Calculated properties

## (210) orthorhombic Ru2P surface [Pnma]
PET-MAD (on structures that it relaxed, not DFT) results
barrier to splitting gaseous CO by a learned potential, which relaxed the structures: 0.69 eV
barrier to splitting adsorbed CO by a learned potential, which relaxed the structures: 2.95 eV

## (100) cubic TbNi4In surface [F-43m]
PET-MAD (on structures that it relaxed, not DFT) results
barrier to splitting gaseous CO by a learned potential, which relaxed the structures: 0.00 eV
barrier to splitting adsorbed CO by a learned potential, which relaxed the structures: 2.01 eV